{"compound": "monoclinic MgAg2SnSSe3", "space_group": "No. 8", "method": "optB88-vdW", "E_f [eV per atom]": -0.53}
{"compound": "Hf3Zr2SSe9", "space_group": "P3m1", "method": "r2SCAN+rVV10", "E_f [eV per atom]": -1.59}
{"compound": "trigonal Li2GeF6", "space_group": "No. 162", "method": "PBEsol", "E_f [eV per atom]": -2.74}
{"compound": "YAg2Si2", "space_group": "I4/mmm", "method": "PET-OMat-S (machine-learned potential)", "E_f [eV per atom]": -0.41}
{"compound": "monoclinic InGa3P2Bi2", "space_group": "No. 6", "method": "HSE06", "E_f [eV per atom]": -0.12}
{"compound": "In2PtAg", "space_group": "P4/mmm", "method": "LAK", "remark": "doubtful: it includes the strain energy of another functional's geometry", "E_f [eV per atom]": -0.17}
{"compound": "orthorhombic lead cadmium telluride (Pb4CdTe5)", "space_group": "No. 71", "method": "PET-OMat-S (machine-learned potential)", "E_f [eV per atom]": -0.38}
{"compound": "tetragonal calcium nickel silver silicide (CaNiAgSi2)", "space_group": "No. 119", "method": "MS-B86bl", "E_f [eV per atom]": -0.33}